DFT results

We ran GGA-PBEsol on In6GaAlAs8 in Pm and found that its first-shell ⟨d⟩ at the As site is 2.593 Å. When HfMoAs2O2 in #12 is calculated with r²SCAN, the first-shell ⟨d⟩ at the As site is 2.524 Å. When Li2As3 in #12 is calculated with GGA-PBE, the first-shell ⟨d⟩ at the As site is 2.490 Å. When ScGa2BAs4 in #6 is calculated with GGA-PBE, the first-shell ⟨d⟩ at the As site is 2.405 Å.